First-principles data

1. ScPt2Ga7 (space group I4/mmm), (110) biaxial strain, ε = -1.2%: SevenNet-0 (machine-learned potential) E_strain 0.891 meV atom⁻¹, average in-plane stress (tensile positive) -0.592 GPa
2. In2Al3P5 (space group R3m), (0001) biaxial strain, ε = -2%: DFT-LDA electron effective mass m* 0.34 mₑ
3. SeO4 (space group C2/c): rVV10 (remark: not the ground state) ρ_calc 3.168 g/cm³, cell length a 8.458 angstrom, lattice parameter c 6.705 angstrom, β angle of the conventional unit cell 110.3 °, ⟨d_NN⟩ (Se site, 4-fold coordination) 1.704 angstrom
4. BaLaMn2S5 (space group P4/mmm), +1.5% biaxial strain in the (001) plane: DFT-LDA mean atomic volume 20.3 Å³ per atom
5. In2GaTeSe2 (space group Cm), [100] axis strained uniaxially by -2%: HSE06+D3 calculated band-gap energy 1.29 eV
6. Pb2SSe (space group P4/mmm): PET-OMat-S (machine-learned potential) energy difference ΔE with respect to the Pmn21 phase 5.21 meV atom⁻¹
7. L12 CrPd3, (001) biaxial strain, ε = +0.8%: r²SCAN+rVV10 DOS within ~0.4 eV of E_F 1.087 states/eV per atom, largest atomic spin magnetic moment 3.541 Bohr magnetons, E_strain 0.915 meV atom⁻¹, average in-plane stress (tensile positive) 1.220 GPa
8. Sr2ZrSnO6 (space group C2/m): rigid-ion Morse (force field) bulk modulus K 156 GPa
9. chrome carbide (space group Cmcm): DFT-LDA calculated band-gap energy 0.00 eV [lab value: Cr3C2 (Pnma): band gap 0 eV (metallic, no gap)]
10. Ge3Ga2Te6 (space group R-3m): r²SCAN+rVV10 mean atomic volume 26.7 Å³ per atom
11. SnPt2SSe5 (space group P3m1), +3% biaxial (0001) strain at constant perpendicular cell length: r²SCAN+rVV10 DOS within ~0.2 eV of E_F 0.107 states/eV per atom
12. W4BC (space group P2/c), (100) biaxial strain, ε = +0.75%: OFR2 DOS within ~0.4 eV of E_F 0.443 states/eV per atom